compound, symmetry, method, remark, result
pseudobrookite ferric titanate, -, r2SCAN+U+rVV10, -, largest atomic moment 3.90 μB; magnetisation 0.00 T; lead of parallel spins over the best other order -118 meV per magnetic atom
HfVN2, P63/mmc, DFT (r2SCAN), the magnetic order is undecided, largest atomic moment 1.62 μB; magnetisation 0.00 T
rhombohedral CeThN2, R-3m, DFT (r2SCAN), the magnetic order is undecided, largest atomic moment 0.71 μB; magnetisation 0.00 T; size of the spin polarisation at Fermi level 0.00 %; lead of parallel spins over the best other order -4 meV per magnetic atom
monoclinic Sr2V3O9, Cc, r2SCAN+rVV10, -, largest atomic moment 0.68 μB; magnetisation 0.00 T; lead of parallel spins over the best other order -6 meV per magnetic atom
triclinic CuZr15O32, P1, DFT (r2SCAN), -, largest atomic moment 0.97 μB; magnetisation 0.00 T; lead of parallel spins over the best other order -3 meV per magnetic atom
trigonal Zn35FeO36, P3m1, DFT (r2SCAN), -, largest atomic moment 3.52 μB; magnetisation 0.06 T; size of the spin polarisation at Fermi level 82 %; lead of parallel spins over the best other order 6 meV per magnetic atom
Cd4Zn11TiSe16, I-42m, DFT (r2SCAN), the magnetic order is undecided, largest atomic moment 1.46 μB; magnetisation 0.03 T; lead of parallel spins over the best other order 1 meV per magnetic atom
triclinic SrV4O10, P-1, DFT (r2SCAN), the magnetic order is undecided, largest atomic moment 0.56 μB; magnetisation 0.12 T; lead of parallel spins over the best other order 0.0 meV per magnetic atom
monoclinic FePt15Sc16O56, C2/m, DFT (r2SCAN), the magnetic order is undecided, largest atomic moment 3.23 μB; magnetisation 0.05 T
monoclinic Bi5Os2O12, C2/m, r2SCAN+rVV10, -, largest atomic moment 0.62 μB; magnetisation 0.00 T; lead of parallel spins over the best other order -46 meV per magnetic atom
cubic GdVF6, Fm-3m, r2SCAN+U, the magnetic order is undecided, largest atomic moment 6.84 μB; magnetisation 0.41 T; lead of parallel spins over the best other order -2 meV per magnetic atom
monoclinic Sr5NiNb36O96, Pm, DFT (r2SCAN), the magnetic order is undecided, largest atomic moment 1.57 μB; magnetisation 0.01 T